Computed values

Crystal  System  Theory  Remark  Result
HNMe2 adsorbed on bare rutile TiO2(110)  coverage 0.87 per nm², intact  r²SCAN+rVV10  -  surface preparation energy (distortion to the adsorption geometry) 0.33 eV; ΔE_def of the adsorbate 0.04 eV; interaction energy between the distorted adsorbate and distorted surface -2.14 eV; nonlocal dispersion contribution to the adsorption energy -0.35 eV
atomic F adsorbed on 4H-SiC(000-1), with one H on each top C atom  coverage 1.02 per nm²  r²SCAN+rVV10  a bond of the surface opens  surface preparation energy (distortion to the adsorption geometry) 3.84 eV; interaction energy between the distorted adsorbate and distorted surface -6.79 eV; nonlocal dispersion contribution to the adsorption energy -0.03 eV; ΔZPVE upon adsorption 0.07 eV; highest adsorbate harmonic frequency 785 cm⁻¹
ZnEt2 adsorbed on bare monoclinic HfO2(001)  coverage 0.95 per nm², intact  r²SCAN+rVV10  the surface is metastable, as it has a lower form  surface preparation energy (distortion to the adsorption geometry) 0.72 eV; ΔE_def of the adsorbate 1.05 eV; interaction energy between the distorted adsorbate and distorted surface -3.76 eV; nonlocal dispersion contribution to the adsorption energy -0.62 eV
TiCl₄ adsorbed on Ge(100)-(2×1) with one SH and one H per dimer, all SH on the same side of the row  coverage 0.78 per nm², intact  r²SCAN+rVV10  -  surface preparation energy (distortion to the adsorption geometry) 0.20 eV; ΔE_def of the adsorbate 0.37 eV; interaction energy between the distorted adsorbate and distorted surface -1.06 eV; nonlocal dispersion contribution to the adsorption energy -0.44 eV; ΔZPVE upon adsorption 0.02 eV; highest adsorbate harmonic frequency 474 cm⁻¹